First-principles data

1. β-silicon nitride [P6₃/m], pair made of the N vacancy and a B-for-Si substitution, net charge +2, on the nitrogen lattice site with 3 N–Si bonds of 1.73 Å: r2SCAN (remark: such values missed their lab check) mean N 1s BE shift vs. defect-free bulk in the initial-state approximation (2 atoms 1.9 Å from the defect centre, lower-valued of 2 groups at this distance) 0.94 eV, N 1s BE shift vs. defect-free bulk in the initial-state approximation (single atom 1.9 Å from the defect centre, higher-valued of 2 environments at this distance) 1.14 eV, mean N 1s BE shift vs. defect-free bulk in the initial-state approximation (2 atoms 3.0 Å from the defect centre, lower-valued of 2 groups at this distance) 1.16 eV, N 1s BE shift vs. defect-free bulk in the initial-state approximation (single atom 3.0 Å from the defect centre, higher-valued of 2 environments at this distance) 1.76 eV, initial-state N 1s core-level binding-energy shift relative to the perfect crystal, averaged over 2 atoms 3.3 Å from the defect center 1.55 eV, initial-state N 1s core-level binding-energy shift relative to the perfect crystal, averaged over 2 atoms 3.8 Å from the defect center 1.56 eV